* (10$\bar{1}$1)-oriented Cr$_6$LaS$_8$ surface (space group #148), terminated by half a layer of La, with S beneath: r2SCAN tensile surface stress averaged over directions -1.1 N/m